With PBEsol, we obtain for v_Cl^{0} in tetragonal Ba3InSe4Cl (space group I4/mcm, tetragonal) (36-atom supercell, referenced to the pure elements) a defect formation energy of 3.97 eV.

Calculations on v_Nb^{0} in Heusler NbCo2Al (space group Fm-3m, cubic) (32-atom supercell, referenced to the pure elements) with HSE06 (remark: doubtful: it includes the strain energy of another functional's geometry) yield a defect formation energy of 5.12 eV.